When the gas-phase ion-pair formation e⁻ + SnCl3(OiPr) → SnCl2(OiPr)⁺ + Cl⁻ + e⁻ is calculated with PBE0-D3(BJ)//ωB97X-D3(BJ) (remark: not checked against measurements), the thermochemical threshold energy at 0 K is 8.08 eV.